First-principles data

macedonite (PbTiO3), rhodium on the titanium site | DD-RSH-CAM | shortest Rh–O separation, defect charge +3: 1.71 Å | displacement of Rh from the lattice site in charge state +3: 0.47 Å | shortest Rh–O separation, defect charge +1: 1.71 Å | displacement of Rh from the lattice site in charge state +1: 0.38 Å | shortest Rh–O separation, defect charge 0: 1.84 Å | displacement of Rh from the lattice site in charge state 0: 0.39 Å
diffusion of the Ge interstitial or interstitialcy along the Σ13 (510)[001] symmetric tilt grain boundary in diamond-cubic Si, charge 0 | HSE06 hybrid DFT (remark: not checked against measurements) | migration barrier along [001]: 0.94 eV | migration barrier along [1-50]: 1.12 eV | lowest activation energy for migration along the boundary minus that in the bulk: 0.26 eV | migration barrier in the easiest direction minus the bulk's, plus the segregation energy: -1.62 eV
the reaction Ir(EtCp)(chd)* + O* → Ir(chd)* + cyclo[C(CH2CH3)(O)CHCHCHCH]* on Ir(111) precovered with 7.4 O per nm², 1.61 nm² cell, chd: 1,3-cyclohexadiene | harmonic transition-state theory on optB88-vdW//rev-vdW-DF2 (remark: the same calculation in rev-vdW-DF2 missed its lab check on clean surfaces' barriers; includes a transfer of charge that depends on the cell, and is probably overstated; an adsorbed state may be short-lived; the path may rise further; only an estimate, as no saddle converged; may be too fast, as any rise to the separated fragments isn't counted) | lg(kf/s⁻¹) at 200 °C, site-normalised, unit coverages: -2.0 | lg(kf/s⁻¹) at 300 °C, site-normalised, unit coverages: 0.7 | lg(kf/s⁻¹) at 400 °C, site-normalised, unit coverages: 2.5
amorphous phase of ZnSnO3, one H2O molecule, lowest-energy interstitial site of one cell, centre 1.4 Å from the nearest pristine host atom, shortest contact with the host H···O 1.35 Å, static configuration | r2SCAN+rVV10 (remark: a learned potential made the glass; bonds of the glass change; for the intact gas, which may also react with the glass; the energy may include a settling of the glass) | 7th highest harmonic frequency of the guest (host atoms fixed): 570 1/cm | 8th highest harmonic frequency of the guest (host atoms fixed): 430 1/cm | 9th highest harmonic frequency of the guest (host atoms fixed): 200 1/cm
zircon-type HfSiO4, fluorine on the oxygen site neighboring a missing hafnium atom, charge 0, spin 1/2, about C1 symmetry, nucleus: Si with 4 O at 1.60 to 1.69 Å, 1.69 Å from the atom with the most spin | PBEsol on HSE06 geometries (remark: this charge is never the stable one) | net unpaired spin inside the atomic Voronoi polyhedron: -0.006 electrons
the gas-phase ligand exchange RuCl4 + AlI3 → RuCl3I + AlClI2 | transition-state theory with Eckart tunneling on CCSD(T)//ωB97X-D3(BJ) (remark: not checked against measurements; in ωB97M-V at 300 °C it's limited by collisions, so only an upper bound; a ground state's spin is unsure; overstated, as the saddle lies below the reactants; its basis overbinds saddles with such heavy atoms, so the barrier is probably too low) | log10 of the bimolecular rate constant in cm³/(molecule·s) at 100 °C (high-pressure limit): -9.7 | log10 of the bimolecular rate constant in cm³/(molecule·s) at 200 °C (high-pressure limit): -9.7 | log10 of the bimolecular rate constant in cm³/(molecule·s) at 300 °C (high-pressure limit): -9.7 | log10 of the bimolecular rate constant in cm³/(molecule·s) at 400 °C (high-pressure limit): -9.6
aminated monoclinic HfO2(001), with 3.8 bridging NH2 and 3.8 bridging OH per nm², Cl atom (bonded to Cl, and to N and Hf of the surface) of intact adsorbed Cl2, coverage 0.95 per nm² | r2SCAN ΔSCF on r2SCAN+rVV10 geometries (remark: not checked against measurements; the surface is metastable, as it has a lower form; at best metastable, as a reacted form is lower; a bond of the surface opens) | initial-state contribution to the Cl 2p3/2 core-level shift relative to Cl bonded to Cl in gas-phase Cl2: -1.23 eV
bare (110) surface of In0.5Ga0.5As, etch step NF3(g) → F (on 1 In) + NF2 (on 1 As) (NF3 breaking its N-F bond), A_cell = 1.46 nm² | transition-state theory on HSE06-D3(BJ)//r2SCAN+rVV10 (remark: not checked against measurements; the alloy is an ordered stand-in) | log₁₀[r(1 Torr, 25 °C)/s⁻¹] for reaction from the gas phase (r per free site): -0.9 | log₁₀[r(1 Torr, 250 °C)/s⁻¹] for reaction from the gas phase (r per free site): 0.6 | log₁₀[r(1 Torr, 600 °C)/s⁻¹] for reaction from the gas phase (r per free site): 1.6 | log10 k (k in s⁻¹, reaction from the adsorbed state, 25 °C): 7.2 | log10 k (k in s⁻¹, reaction from the adsorbed state, 250 °C): 9.4
pseudomorphic Si0.5Ge0.5 on Si(001), Si atom (bonded to 2 Si at 2.37 to 2.50 Å and 1 Ge at 2.41 Å; 1.9 Å from the defect's centre; 3.5 Å into the Si0.5Ge0.5 from the interface) at a Si vacancy (charge -1; spin moment 1 μB; 4.9 Å into the Si0.5Ge0.5 from the interface) in a stack | PBEsol ΔSCF on HSE06 geometries (remark: atoms' shifts narrowly missed their lab check; one small model of the interface; the frozen core made Si's shifts 12% too large in test molecules) | initial-state Si 2p CLS vs. the mean line of the defect-free Si0.5Ge0.5 interior: 0.24 eV
Mo3Al (Pm-3n, #223), chromium diffusing by the vacancy mechanism, replacing molybdenum, with a molybdenum-site vacancy as its partner | r2SCAN meta-GGA (remark: not checked against measurements) | binding energy of the solute–vacancy pair (positive values mean binding): 0.09 eV
SiH4* + F* → SiH3* + HF* on Ru(0001) (11.8 F/nm² precoverage), slab cell with a surface area of 1.02 nm² | rev-vdW-DF2 (remark: this method missed its lab check on clean surfaces' barriers; an adsorbed state may be short-lived; the barrier may be too high, as the path starts above the reactants' lowest state; only an estimate, as no saddle converged) | activation energy of the reverse reaction from the separately adsorbed products: 2.70 eV
amorphous SiO2 with 4.1 OH per nm², reaction O-H* + (O)2InMe* → (O)3In* + CH4 (later ligand exchange; following O-H* + InMe3 → O-InMe2* + CH4 and then O-H* + O-InMe2* → (O)2InMe* + CH4; the grafted In is bonded to two O of the surface), 1.45 nm² cell | rev-vdW-DF2//r2SCAN+rVV10 (remark: r2SCAN+rVV10 missed its lab check on barriers; may be largely strain; one patch of a glass that a learned potential made) | ΔE‡ (largest minimum-to-saddle-point energy rise): 1.43 eV
Mo2C (Pbcn, #60), osmium diffusing by the vacancy mechanism, replacing molybdenum, paired with a molybdenum vacancy, with a < c < b | r2SCAN meta-GGA | QTAIM (Bader) net atomic charge of Os at the saddle point: -0.08 e | transition-state osmium magnetic moment: 0 Bohr magnetons | relaxation volume ΔV_rel at the transition state: -4.1 Å3 | minimum Os-C distance at the transition state: 2.05 Å | minimum Os-Mo distance at the transition state: 2.57 Å
4H-SiC (P63mc, #186), boron on the carbon site neighboring magnesium on the silicon site, at the h site of Si and the k site of C, spin moment 1 μB in charge state 0 and 0 μB in charge state -1 | HSE06 hybrid DFT (remark: one charge is never the lowest (negative U); such values missed their lab check) | FWHM at 0 K of the luminescence from electron capture by a centre of charge 0: 0.40 eV
(01-12) GaF3 at the fivefold site, reaction Ga(dmae)2* + F* + Hdmae(g) → Ga(dmae)3* + HF(g) (dmae = 2-dimethylaminoethoxide) at a top Ga atom (originally bonded to 5 F), 2.01 nm² slab cell | RPBE//r2SCAN+rVV10 (remark: not checked against measurements; a state may be metastable) | energy change on ligand uptake: 0.67 eV
an O vacancy with added H near the interface of amorphous Al2O3 on amorphous InGaZnO4, 2.0 Å into the amorphous Al2O3 from interface 1 | HSE06 hybrid DFT (remark: one site in one model; the defect moves or rebonds away from this site; a lower structure may be missing; the passivant doesn't stay bonded at the defect; its depth differs with its charge; not checked against measurements) | Eb(H) at constant q = +2 (vs. free H atom, Eb > 0 means bound): 0.84 eV
6-coordinate surface site on α-AlF3(01-12), reaction Al(acac)* + F* + Sn(acac)2(g) → Al(acac)2* + SnF(acac)(g) at a top Al atom (originally bonded to 6 F), 1.92 nm² slab cell | r2SCAN+rVV10 (remark: not checked against measurements; a state may be metastable) | energy change on ligand uptake: -0.32 eV
hydroxylated m-ZrO2(-111) at a bridging OH coverage of 4.5 nm⁻², C atom (bonded to 2 H, N and C; one of 4 alike) of intact adsorbed Hf(NEtMe)4, adsorption density 0.75 nm⁻² | r2SCAN ΔSCF on r2SCAN+rVV10 geometries (remark: not checked against measurements; at best metastable, as a reacted form is lower; a bond of the surface opens) | XPS chemical shift of C 1s vs. C bonded to 2 H, N and C in Hf(NEtMe)4(g): -1.17 eV | initial-state part of the C 1s binding-energy shift relative to C bonded to 2 H, N and C in gaseous Hf(NEtMe)4: 0.01 eV | final-state relaxation contribution to the C 1s XPS shift relative to C bonded to 2 H, N and C in the gas-phase Hf(NEtMe)4 molecule: -1.18 eV
Al(C2H5)2(dmap) adsorbed on Al/Cu-terminated η2-CuAl(001) (axes b < c < a), dmap: 1-dimethylamino-2-propoxide | detailed balance with unit sticking on rev-vdW-DF2 (remark: this method missed its lab check on binding energies) | lg(k_des/s⁻¹) at T = 200 °C: -2.6 | lg(k_des/s⁻¹) at T = 300 °C: 1.1 | lg(k_des/s⁻¹) at T = 400 °C: 3.8
InGaZnO4 (P2/m, #10), silicon on the gallium site neighboring a zinc-on-gallium antisite defect, ordered cations, spin moment of 1 μB in the +1 charge state and 0 μB in the 0 charge state | HSE06 hybrid DFT (remark: from an extrapolated curve; such barriers missed their lab check, and real ones can be far lower) | Marcus-theory energy barrier to electron capture, initial charge +1: 0.93 eV | height of the crossing point above the initial-state minimum in the configuration coordinate diagram, hole capture at q = 0: 0.06 eV | hole capture barrier from Marcus theory (initial charge state 0): 0.09 eV
gaseous VCpF, name: (cyclopentadienyl)fluorovanadium | PBE0-D3(BJ)//ωB97X-D3(BJ) (remark: not checked against measurements) | ionisation energy (vertical): 7.41 eV | adiabatic ionization potential: 7.23 eV
Ga2O3 (amorphous), O atom (bonded to 3 Ga; 2.74 Å from the defect) (the lower in coupling of 2 such) at interstitial H (charge -1; as H on metal; nearest metals Ga at 1.6 Å, Ga at 1.8 Å, Ga at 2.8 Å, Ga at 2.8 Å and Ga at 3.0 Å) | LAK on r2SCAN geometries (remark: such values missed their lab check; a learned potential made the glass; usually not the lowest form at this charge; includes a lasting rearrangement of the glass) | ¹⁷O quadrupolar coupling constant C_Q: 4.54 MHz
one Ca atom on free-standing monolayer 1H-MoS2 with Nb in place of one Mo | rev-vdW-DF2 on r2SCAN+rVV10 geometries (remark: not checked against measurements) | penetration barrier through the sheet from the landing site: 7.64 eV
gas-phase dissociative ionization e⁻ + Si(iBu)F3 → SiF3⁺ + iBu + 2 e⁻ | CCSD(T)//ωB97X-D3(BJ) (remark: not checked against measurements) | thermochemical threshold at 0 K: 13.32 eV
BH3* + F* → BH2* + HF* on Rh(111) (11.9 F/nm² precoverage), slab cell with a surface area of 1.01 nm² | rev-vdW-DF2 (remark: not checked against measurements; an adsorbed state may be short-lived) | reaction energy for separately adsorbed reactants and products: -2.13 eV
the reaction CH2CCHC* → CHCCHC* + H* on Al/Ru-terminated RuAl(110) | harmonic transition-state theory on rev-vdW-DF2 (remark: this method missed its lab check on barriers) | lg(k_fwd/s⁻¹) at 200 °C: 10.0 | lg(k_fwd/s⁻¹) at 300 °C: 10.5 | lg(k_fwd/s⁻¹) at 400 °C: 10.9 | log10 of the reverse rate coefficient in s⁻¹ per surface site at 300 °C, for unit coverages of the reacting species: 6.5
the reaction HCN* → CH* + N* on Al-terminated NiAl(100) | harmonic transition-state theory on rev-vdW-DF2 (remark: this method missed its lab check on barriers) | lg(k_fwd/s⁻¹) at 200 °C: -0.7 | lg(k_fwd/s⁻¹) at 300 °C: 1.8 | lg(k_fwd/s⁻¹) at 400 °C: 3.5 | log10 of the reverse rate coefficient in s⁻¹ per surface site at 300 °C, for unit coverages of the reacting species: -5.9 | log10 of the reactive sticking probability at 300 °C: 0.0
zinc-blende GaP (F-43m), O on P's site next to a vacancy of Ga, charge 0, spin 1, about C3v symmetry | PBEsol on HSE06 geometries (remark: such values missed their lab check; not corrected for spin contamination) | DSS: 715 MHz | absolute value of the rhombic ZFS parameter E (spin-spin part): 0.00 MHz
HfZrO4 (Pc, #7), carbon on the oxygen site neighboring strontium on the hafnium site, polar orthorhombic phase, Hf and Zr in alternate (001) planes, charge +1, spin 1/2, on the O site with 2 Hf and 2 Zr at a mean 2.19 Å, about C1 symmetry, nucleus: Hf with 6 O at 2.04 to 2.18 Å and 1 C at 2.36 Å, 2.36 Å from the atom with the most spin | r2SCAN on HSE06 geometries (remark: this charge is never the stable one) | net unpaired spin inside the atomic Voronoi polyhedron: 0.049 electrons
Ru substituting for Co at the Σ9 (221)[1-10] symmetric tilt grain boundary in fluorite CoSi2, one solute atom per 1.27 nm² | RPBE (remark: not checked against measurements; the fracture surfaces are metastable) | solute-induced change in the work of separation per solute atom in the Rice-Wang model, lowest-energy site on either fracture surface (negative = embrittling): -0.15 eV
an N vacancy with added F near the interface of Si3N4 on the polar faces of GaN, 1.5 Å into the amorphous Si3N4 from interface 1, the Ga face, (0001), of GaN against Si3N4 | r2SCAN meta-GGA (remark: one site in one model; the defect moves or rebonds away from this site; not checked against measurements) | Eb(F) at constant q = +1 (vs. free F atom, Eb > 0 means bound): 4.54 eV | Eb(F) at constant q = 0 (vs. free F atom, Eb > 0 means bound): 5.91 eV | binding energy with respect to free atomic fluorine (positive if favorable) for a Fermi level at the GaN valence band edge: 5.92 eV | binding energy relative to an isolated F atom with the Fermi level at midgap of GaN (positive = bound): 5.18 eV | F binding energy relative to the gas-phase atom (positive when bound, electron chemical potential at the GaN CBM): 4.98 eV
Al8SbAs7 (F-43m), interstitial Mo, an ordered alloy, with the pure elements as reservoirs | rev-vdW-DF2 with HSE06 band edges (remark: a lower state may be missing; not checked against measurements) | formation energy for EF in the middle of the band gap: 2.84 eV | ground-state defect charge for EF − EV = Eg/2: 1 e